formula	system	method	remark	intensity-weighted band centre (harmonic) [1/cm]
amorphous SiO₂ surface model (OH coverage = 4.1 nm⁻²)	band of the bend of OH bonded to Si (the lower in wavenumber of 2 such; 2 modes per cell) at the reacting site before the step O-H* + O-HfCl3* → (O)2HfCl2* + HCl (earlier: HfCl4 binds at O-H and loses Cl as HCl), 1.5 nm² supercell	r2SCAN+rVV10	such values missed their lab check in r2SCAN+rVV10; one small patch, and a learned potential made the glass	872